Within rev-vdW-DF2, Cl5 K1 in No. 2 is found to have a formation energy per atom of -0.8 eV atom⁻¹. Within r2SCAN meta-GGA, V5Se8 in C2/m is found to have a formation energy per atom of -1.0 eV atom⁻¹. Na6 O7 Ti2 in No. 13 was studied in r2SCAN meta-GGA, where its formation energy per atom equals -2.4 eV atom⁻¹. Within r2SCAN meta-GGA, Sn3 Sr5 in No. 140 is found to have a formation energy per atom of -0.8 eV atom⁻¹. Within r2SCAN meta-GGA, olivine-type Mg$_2$SiSe$_4$ is found to have a formation energy per atom of -1.1 eV atom⁻¹. Rb2Mn(HPO4)(H2PO4)F2 in P21 was studied in r²SCAN+U, where its formation energy per atom equals -2.3 eV atom⁻¹. Within r2SCAN meta-GGA, TiCrMn in Amm2 is found to have a formation energy per atom of 0.0 eV atom⁻¹. Al1 Co2 Fe2 in No. 166 was studied in r2SCAN meta-GGA, where its formation energy per atom equals -0.3 eV atom⁻¹. H4 K2 Zn1 in No. 62 was studied in r2SCAN meta-GGA, where its formation energy per atom equals -0.3 eV atom⁻¹. Within r2SCAN meta-GGA, Ge2 Ni6 Y3 in No. 229 is found to have a formation energy per atom of -0.6 eV atom⁻¹. Within r2SCAN meta-GGA, Ge1 La1 Pt1 in No. 109 is found to have a formation energy per atom of -1.2 eV atom⁻¹. As1 In4 P3 in No. 38 was studied in r²SCAN+rVV10, where its formation energy per atom equals -0.3 eV atom⁻¹.